Calculated properties

At the PBEsol level, Cl diffusion along the Σ3 (111)[1-10] symmetric tilt grain boundary in bcc Mo (remark: the same calculation in r2SCAN missed its lab check) shows a substitutional Cl energy relative to the most stable Cl site there of 0.00 eV and an energy of the Cl interstitial/interstitialcy relative to the lowest-energy Cl configuration there of 0.13 eV.
According to r2SCAN, Cl diffusion in bulk bcc W (remark: this method missed its lab check) has a substitutional Cl energy relative to the most stable Cl site there of 0.00 eV, a relative stability of the Cl_W–V_W pair (energy above the most stable Cl state there) of 1.75 eV and an energy of the Cl interstitial/interstitialcy relative to the lowest-energy Cl configuration there of 3.86 eV.